First-principles data

Crystal  System  Functional  Remark  Energy to move that O into the electrode [eV]
shorted FeCAP made of (001)-oriented Pca21 Hf0.5Zr0.5O2 and Hf(0001) electrodes  8 cation planes thick, ordered alloy, hcp Hf strained to fit the film, abrupt single-domain model, polarization counted from cubic fluorite, polarized from bottom to top, with one O moved from the film's outermost layer into the electrode at the bottom interface, one per 79 Å², neutral cell  r2SCAN+rVV10  this method missed its lab check; the electrode is strained by up to 5.1%  0.18
polar orthorhombic ZrO2(001) thin film (space group Pca2_1) with cobalt-terminated CoSi2(001) top and bottom electrodes shorted together  8 cation planes thick, fluorite-type CoSi2 strained to fit the film, abrupt single-domain model, polarization counted from cubic fluorite, polarized from bottom to top, with one O moved from the film's outermost layer into the electrode at the top interface, one per 53 Å², neutral cell  PBEsol on r2SCAN+rVV10 geometries  the same calculation in r2SCAN+rVV10 missed its lab check  3.21